First-principles data

AlB₅As₆ [P6̄m2, No. 187]
functional: PBE+D3(BJ)
enthalpy of formation: 0.66 eV/atom

Ti2CSi [R-3m]
functional: DFT-PBE
remark: doubtful: it includes the strain energy of another functional's geometry
enthalpy of formation: -0.75 eV/atom

Al₂LuLaO₆ [P4/mmm, No. 123]
functional: DFT-PBE
enthalpy of formation: -3.22 eV/atom

Cu₂PBr [P6̄m2, No. 187]
functional: MACE-MPA-0 (machine-learned potential)
remark: doubtful: it includes the strain energy of another functional's geometry
enthalpy of formation: 0.09 eV/atom

BiCsO₂ [R3̄m, No. 166]
functional: DFT-PBEsol
remark: doubtful: it includes the strain energy of another functional's geometry
enthalpy of formation: -1.24 eV/atom

LN (LiNbO₃) [Pnma, No. 62]
functional: SevenNet-l3i5 (machine-learned potential)
enthalpy of formation: -2.44 eV/atom
experimental value: LiNbO3 (R3c): formation enthalpy -1338 kJ/mol

VTl₂CS [P6̄m2, No. 187]
functional: DFT-PBEsol
enthalpy of formation: 0.29 eV/atom

Zr3GeO8 [Pmmm]
functional: DFT-r2SCAN
enthalpy of formation: -3.18 eV/atom